DFT results

## orthorhombic Bi2O3 (bismuth trioxide) [Cmc21]
HSE06 results
calculated least direct gap: 2.99 eV
density: 7.72 g/cm³
measured: Bi2O3 (α (bismite), P21/c): density 9.371 g/cm³ (298 K, X-ray density); Bi2O3 (β, tetragonal, P-421c): band gap 2.58 eV

## orthorhombic AlBr (aluminium monobromide) [Cmcm]
r²SCAN+D4 results
calculated least direct gap: 0.91 eV

## tetragonal AuCdCuSiTe4 [I-4]
HSE06+D3 results
calculated least direct gap: 1.06 eV
density: 6.72 g/cm³

## Ga2As2H2ICl [P3m1]
HSEsol results
calculated least direct gap: 1.30 eV
calculated band gap with spin-orbit coupling: 0.96 eV
density: 4.14 g/cm³
energy above competing phases: 24 meV/atom

## monoclinic TiCdDy6O12 [Cm]
HSE06 results
remark: 4f levels left out
calculated least direct gap: 4.95 eV
calculated band gap with spin-orbit coupling: 4.81 eV

## SrB2C8 [C2/c]
HSE06 results
calculated least direct gap: 0.81 eV
density: 2.50 g/cm³
energy above competing phases: 13 meV/atom

## TaVO4 [P-421m]
r²SCAN+U results
calculated least direct gap: 1.31 eV

## Lu4Zr3O12 [P-1]
HSE06 results
calculated least direct gap: 5.96 eV
calculated band gap with spin-orbit coupling: 5.82 eV

## triclinic Sn6Cu6Pb3Sr3Ba6Sb2S32 [P1]
HSE06 results
calculated least direct gap: 2.18 eV
density: 4.51 g/cm³
energy above competing phases: 17 meV/atom

## C2H6B2F2 [P-1]
HSE06 results
calculated least direct gap: 4.70 eV

## ZnAlP2N5 [Cm]
HSE06 results
calculated least direct gap: 3.94 eV

## TiSnWO6 [P21/c]
HSE06 results
calculated least direct gap: 2.12 eV

## W2Si3As3TeS3 [P-6]
r²SCAN+rVV10 results
calculated least direct gap: 1.13 eV

## orthorhombic ordered CdSe0.25S0.75 [Pmn21]
HSE06 results
calculated least direct gap: 2.04 eV

## rhombohedral ScYNa2SeS3 [R3m]
HSE06 results
calculated least direct gap: 3.31 eV

## rhombohedral PbPoO3 [R3c]
HSE06 results
calculated least direct gap: 3.87 eV

## orthorhombic InNaSb4 [Pnma]
HSE06 results
calculated least direct gap: 0.76 eV

## Zr3TiO8 [I-42m]
HSE06 results
calculated least direct gap: 5.22 eV

## SrAc2O4 [I-42d]
HSE06 results
calculated least direct gap: 5.41 eV
calculated band gap with spin-orbit coupling: 5.28 eV

## rhombohedral InCaF3 [R-3c]
r²SCAN results
calculated least direct gap: 3.54 eV

## orthorhombic BeI2 (beryllium iodide) [Ibam]
HSE06+D3 results
calculated least direct gap: 4.76 eV
calculated band gap with spin-orbit coupling: 4.25 eV
density: 4.55 g/cm³
energy above competing phases: 16 meV/atom
measured: density 4.325 g/cm³ (orthorhombic, 298 K)

## rhombohedral AlInO3 [R3c]
HSE06 results
calculated least direct gap: 4.12 eV
calculated band gap with spin-orbit coupling: 4.12 eV

## TlTbSe2 [R-3m]
HSE06 results
remark: 4f levels left out
calculated least direct gap: 2.52 eV
calculated band gap with spin-orbit coupling: 1.68 eV

## orthorhombic Ge2Se [Cmmm]
HSE06 results
calculated least direct gap: 0.24 eV
density: 4.67 g/cm³
energy above competing phases: 41 meV/atom